Compound; System; Method; Remark; Result
a-SiO2 (4.1 OH/nm²); "reaction O-H* + Hf(NEtMe)4 → O-Hf(NEtMe)3* + HNEtMe (Hf(NEtMe)4 = tetrakis(ethylmethylamido)hafnium) at a full inhibitor layer of trimethoxy(propyl)silane (bound by Si(nPr)(OMe)3 + H* → SiC5H13O2* + CH4O; 2.8 per nm²), less one molecule per cell,, supercell area of 1.45 nm²"; rev-vdW-DF2//r2SCAN+rVV10; "not checked against measurements; from a constrained structure, not a true saddle; one patch of a glass that a learned potential made; the slab has a lower form"; apparent barrier (transition state vs. separated reactants) -0.80 eV
amorphous Si3N4, surface groups: 4.3 NH2/nm² + 4.3 NH/nm²; "reaction N-H* + MoO2Cl2 → N-MoO2Cl* + HCl at a full inhibitor layer of pinacolborane (bound by HBpin + H* → BC6H12O2* + H2; 1.7 per nm²), less one molecule per cell,, supercell area of 1.16 nm²"; rev-vdW-DF2//r2SCAN+rVV10; "not checked against measurements; its edge-sharing tetrahedra may be unusually reactive; one patch of a glass that a learned potential made; the slab has a lower form"; "apparent barrier (transition state vs. separated reactants) -0.08 eV; ΔE‡ (from the adsorbed state) 1.20 eV; adsorbed-product state energy with respect to the isolated reactants -0.46 eV; ΔE_rxn (separated reactants → separated products) -0.01 eV"
bare Ru(0001); "reaction RuCpEt(CO)2 → C9H9O2Ru* + H* (by C-H scission; RuCpEt(CO)2 = dicarbonyl(cyclopentadienyl)(ethyl)ruthenium) at a full inhibitor layer of butanethiol (bound by BuSH → C4H9S* + ½ H2; 5.7 per nm²), less one molecule per cell,, 1.57 nm² cell"; rev-vdW-DF2//r2SCAN+rVV10; "not checked against measurements; an unconfirmed saddle"; "apparent barrier (transition state vs. separated reactants) 1.08 eV; ΔE‡ (from the adsorbed state) 1.62 eV; TS energy on the inhibited surface relative to that on the uninhibited surface, each at its best site 3.61 eV"